1. AuCsF4 (space group P4/mmm, tetragonal): DFT-r2SCAN formation energy -1.8 eV atom⁻¹
2. BiSF (space group Pnma): rev-vdW-DF2 Debye temperature (elastic) 259.2 K